formula; space group; theory; electrons per atom (filled shells, Cl 3p); band centre from the valence band top (filled shells, Cl 3p) [eV]; electrons per atom (filled shells, F 2p); band centre from the valence band top (filled shells, F 2p) [eV]
triclinic C19H12ClF3O3; P-1, triclinic; r2SCAN+rVV10; 5.1; -3.30; 5.1; -6.49